{"formula": "an extra Al atom in porous organosilicate glass (SiCOH) with two methyl groups to three Si", "case": "mean over cells' lowest sites", "xc": "r2SCAN+rVV10 on r2SCAN geometries", "remark": "not checked against measurements; the glass is a bond-switching model", "ε(1+/2+) − Ev [eV]": 0.33, "ε(0/1+) − Ev [eV]": 4.49}
{"formula": "InGaZnO4 (indium gallium zinc oxide)", "sg": "P2/m, monoclinic", "case": "defect pair of a substitutional tin impurity at the indium site and an oxygen vacancy, ordered cations, In site: 6 O, ⟨d⟩ = 2.19 Å, O site: 1 Ga + 3 In, ⟨d⟩ = 2.15 Å, M = 0 μB (q = +3) and 1 μB (q = +2), metastable state for q = +2", "xc": "r2SCAN", "remark": "one charge is never the lowest (negative U); the pair isn't bound at some charges; this method missed its lab check", "ε(2+/3+) − Ev [eV]": 1.38, "Ec − ε(2+/3+) [eV]": 0.41}
{"formula": "Pd on Pt's site beside a vacancy of Se in free-standing monolayer 1T-PtSe2", "xc": "dielectric-dependent range-separated hybrid r2SCAN", "remark": "such values missed their lab check", "ε(2-/1-) − Ev [eV]": 2.68, "Ec − ε(2-/1-) [eV]": -0.20, "vacuum-referenced (-1/-2) charge transition level [eV]": -3.76}
{"formula": "Re on Zr's site in free-standing monolayer ZrNCl (β)", "xc": "r2SCAN+rVV10", "remark": "depends on the cell's size; such values missed their lab check", "ε(0/1+) − Ev [eV]": 1.77, "Ec − ε(0/1+) [eV]": 0.42, "vacuum-referenced (+1/0) charge transition level [eV]": -5.18, "ε(1-/0) − Ev [eV]": 2.30, "Ec − ε(1-/0) [eV]": -0.11, "vacuum-referenced (0/-1) charge transition level [eV]": -4.64}
{"formula": "cubic perovskite strontium titanium trioxide", "case": "substitutional magnesium impurity at the strontium site", "xc": "HSE06", "remark": "the carriers may be the host's own; a charge may not be stable; the host's gap is unsure", "ε(0/2+) − Ev [eV]": 0.80, "Ec − ε(0/2+) [eV]": 2.53}
{"formula": "B_S defect in a free-standing 1T-HfS2 monolayer", "xc": "HSE06", "remark": "one charge is never the lowest in HSE06 (negative U); such values missed their lab check", "ε(2-/1-) − Ev [eV]": 2.19, "Ec − ε(2-/1-) [eV]": -0.01, "vacuum-referenced (-1/-2) charge transition level [eV]": -4.87}
{"formula": "Hf_W–V_S complex in free-standing monolayer 2H-WS2", "xc": "r2SCAN+rVV10+SOC", "remark": "such values missed their lab check", "ε(1-/0) − Ev [eV]": 0.50, "Ec − ε(1-/0) [eV]": 1.21, "vacuum-referenced (0/-1) charge transition level [eV]": -5.23, "ε(2-/1-) − Ev [eV]": 1.49, "Ec − ε(2-/1-) [eV]": 0.22, "vacuum-referenced (-1/-2) charge transition level [eV]": -4.23}
{"formula": "3C-SiC", "sg": "F-43m", "case": "Cu on C's site", "xc": "DD-RSH-CAM", "remark": "less sure for a partly filled d or f shell; this method missed its lab check", "ε(2+/3+) − Ev [eV]": 1.31, "Ec − ε(2+/3+) [eV]": 1.14}
{"formula": "monoclinic hafnium(IV) oxide", "sg": "P21/c, monoclinic", "case": "substitutional tellurium impurity at the oxygen site, most stable configuration of each charge state", "xc": "HSE06", "remark": "not checked against measurements", "ε(0/2+) − Ev [eV]": 2.90, "shift per unit pressure of the (+2/0) defect level measured from the valence band edge, ET − EV [meV/GPa]": -5, "pressure coefficient of EC − ε(+2/0) [meV/GPa]": 5}
{"formula": "zinc-blende indium monoarsenide", "sg": "F-43m, cubic", "case": "phosphorus at an interstitial site", "xc": "HSE06 + a hydrogenic model with r2SCAN's band mass", "remark": "a lower state may be missing; spin-orbit coupling matters here, and is left out; this method missed its lab check", "ε(0/1+) − Ev [eV]": 0.43, "Ec − ε(0/1+) [eV]": 0.00}
{"formula": "Sb-doped puckered GeS monolayer, Sb on the Ge sublattice, free-standing", "xc": "rev-vdW-DF2", "remark": "such values missed their lab check", "ε(0/1+) − Ev [eV]": 0.97, "Ec − ε(0/1+) [eV]": 0.68, "vacuum-referenced (+1/0) charge transition level [eV]": -4.18, "ε(1-/0) − Ev [eV]": 1.34, "Ec − ε(1-/0) [eV]": 0.31, "vacuum-referenced (0/-1) charge transition level [eV]": -3.81}
{"formula": "HfZrO4 (hafnium zirconate)", "sg": "P21, monoclinic", "case": "substitutional carbon impurity at the hafnium site, ordered alloy", "xc": "G0W0@r2SCAN + r2SCAN relaxation energies", "remark": "an unsure finite-size correction; a charge may not be stable; the host's gap may be too narrow; not converged with the cell's size; not checked against measurements", "ε(4-/3-) − Ev [eV]": 4.90}